Computed values

At the PBEsol level, a neutral Pd vacancy in Ba2PdSe (space group R-3m) (28-atom cell) (remark: doubtful: the moment doesn't fit the electron count, so bands are partly filled on this k-mesh) shows a net spin magnetic moment per cell of 1 μB and a maximum site-projected spin moment of 0.013 μB.
At the r2SCAN level, a substitutional Y impurity at the W site in 2H-WTe2 (1 in 8) (remark: doubtful) shows a net spin magnetic moment per cell of 0.347 μB and a maximum site-projected spin moment of 0.098 μB.